Calculated properties

We ran HSE06 on spinel MgTi2O4 (under uniaxial strain of +2% in the [001] direction) (remark: without LO-TO splitting) and found that its top zone-centre optical mode is 644 cm-1.
We ran SevenNet-l3i5 (machine-learned potential) on TiIrCoIn (space group F-43m) (keeping the ScIrCoIn lattice) (remark: without LO-TO splitting) and found that its top zone-centre optical mode is 157 cm-1.
When RbScO2 (space group P63/mmc) (under uniaxial strain of +1% in the [1-100] direction) is calculated with CAM-B3LYP, the lowest q = 0 optical phonon frequency ν_opt (minus sign if imaginary) is 67.86 cm-1.
When Mg4SiGeO8 (space group P3m1) is calculated with PET-OMat-S+D3(BJ) (machine-learned potential), the direction-averaged lattice contribution to the thermal conductivity at 300 K is 6.712 W/(m K), the κL (⊥ c, 300 K) is 4.892 W/(m K), the lattice thermal conductivity parallel to c (300 K) is 10.35 W/(m K) and the average κL at 300 K (isotopically pure) is 6.835 W/(m K).
When ZrTiNi4Si4 (space group Cmmm) is calculated with MS-B86bl, the ΔEf is -0.71 eV/atom.
We ran r2SCAN on BaSr3Li4Sb4 (space group C2/m) (remark: doubtful) and found that its effective mass of electrons is 0.39 m₀.
We ran LDA on MgCdZn4Te6 (space group P3m1) and found that its ΔEf is -0.46 eV/atom.
We ran PBEsol on YRh2Sn (space group I4/mmm) (under +1.5% shear between [110] and [001]) (remark: without LO-TO splitting) and found that its top zone-centre optical mode is 213 cm-1.